According to DFT-LDA, the (100) surface of Nb2S [P4/nmm] (6.7 Å film) has a density of states within about 0.2 eV of the Fermi level of 1.016 states/eV per atom.